[SevenNet-l3i5 (machine-learned potential)] CsTlRuBr₆ [F4̄3m]: mean atomic volume = 34 Å³/atom
[HSE] ordered MgGa₀.₅Al₁.₅O₄ [R3m]: calculated electronic band gap = 5.5 eV
[RPA@r2SCAN] SrCu₃ [R3̄m]: formation enthalpy = -0.1 eV/atom
[LDA] PbSiC₂ [Pmm2]: calculated electronic band gap = 0.0 eV
[SevenNet-l3i5 (machine-learned potential)] rubidium hexafluorobromate [R3̄m]: elastic stiffness coefficient c11 = 25.34 GPa, elastic stiffness coefficient c12 = 11.09 GPa, elastic stiffness coefficient c13 = 7.81 GPa, elastic stiffness coefficient c33 = 30.18 GPa, elastic stiffness coefficient c44 = -0.08 GPa
[PET-OMat-S (machine-learned potential)] Pb₂Mg₃SnS₆ [P3m1]: Hill shear modulus = 34.73 GPa, Young's modulus (Voigt–Reuss–Hill average) = 87.40 GPa, elastic stiffness coefficient c11 = 94.96 GPa, elastic stiffness coefficient c12 = 37.16 GPa, elastic stiffness coefficient c13 = 41.64 GPa, elastic stiffness coefficient c33 = 114.4 GPa
[GGA-PBEsol] LiSe₂ [Pa3̄]: near-Fermi-level density of states (DOS, window half-width ≈ 0.4 eV) = 0.807 states/eV per atom
[r²SCAN] CsNa2SbSe4 [I-42m], +0.8% uniaxial strain along [100]: directional harmonic mean hole mass ⟨1/m_h*⟩⁻¹ = 1.677 m0, elastic strain energy = 0.113 meV/atom, longitudinal stress in uniaxial tension (+) or compression (−) = 0.230 GPa
[HISS] Ti₅Sn [Cmmm] (remark: doubtful: the average over energy may be far from the value at the Fermi level itself, and can even change the other way): near-Fermi-level density of states (DOS, window half-width ≈ 0.2 eV) = 0.439 states/eV per atom
[PET-MAD-S 1.6 (machine-learned potential)] YSc4BN6 [P2/m] (remark: without LO-TO splitting): top zone-centre optical mode = 704 cm⁻¹
[MS-PBEl] Sc2FeAl4Sn2 [I4/mmm]: formation enthalpy = -0.4 eV/atom
[r2SCAN+D3(BJ)-ATM] C₆H₁₁AuCl₂S₃ [P2₁2₁2₁], +1% [001] uniaxial strain: conduction-band effective mass = 2.41 m0
[GGA-PBEsol] Au5Ga3 [P4/mmm]: formation enthalpy = -0.1 eV/atom
[SCAN+rVV10] Be8ZrTa3 [Fmmm]: formation enthalpy = -0.2 eV/atom
[GGA-PBEsol] RbSmO₂ [R3̄m], +1.5% strain along the [0001] axis, no transverse cell relaxation: near-Fermi-level density of states (DOS, window half-width ≈ 0.2 eV) = 1.622 states/eV per atom, Fermi velocity averaged over the Fermi surface = 0.523 10⁵ m/s, near-E_F spin polarization = 100 %, highest spin magnetic moment among all atomic sites = 5.035 Bohr magnetons, elastic strain energy = 1.357 meV/atom, longitudinal stress in uniaxial tension (+) or compression (−) = 1.884 GPa
[HSE] barium orthovanadate [R3̄m], -1% [11̄00] uniaxial strain: strong-absorption onset (α = 10 μm⁻¹) = 5.526 eV, reflectance at 589 nm = 11.02 %, real refractive index (589 nm) = 1.994, extinction coefficient κ (λ = 589 nm) = 0.000, real refractive index (193 nm) = 2.103, extinction coefficient κ (λ = 193 nm) = 0.506
[N12-SX] TaMoSi₂C₄ [P3m1], ordering with P3m1 symmetry, 10% of pairs unlike: calculated electronic band gap = 0.0 eV
[r²SCAN] Sb6TeSe3 [Pm], +3.6% biaxial strain in the (100) plane: near-Fermi-level density of states (DOS, window half-width ≈ 0.2 eV) = 0.370 states/eV per atom, elastic strain energy = 13.70 meV/atom, mean in-plane stress σ_∥ (positive = tensile) = 2.003 GPa
[HSEsol] ordered LaAu₂ZnAl₀.₅Ga₀.₅ [C222]: calculated electronic band gap = 0.0 eV
[GGA-PBEsol] TmCuGe [P6₃mc], -2.4% [112̄0] uniaxial strain: magnetic moment = 0.5 μB/atom
[OFR2] RhCo₂CuAl₄ [R3̄m] (remark: doubtful: it includes the strain energy of another functional's geometry): formation enthalpy = -0.6 eV/atom
[PBEsol+DMFT] TaNb2Si3Ge3 [C2]: largest lasting magnetic moment of any d shell in the paramagnetic regime = 0.073 Bohr magnetons, largest instantaneous d-shell magnetic moment = 1.718 Bohr magnetons, quasiparticle mass renormalization = 1.047
[r²SCAN] Ge2MgSSe2 [P-3m1]: Θ_D (elastic) = 357.7 K
[r²SCAN] double perovskite strontium nickel tungstate [I4/m], -2% [001] uniaxial strain: magnetic moment = 0.2 μB/atom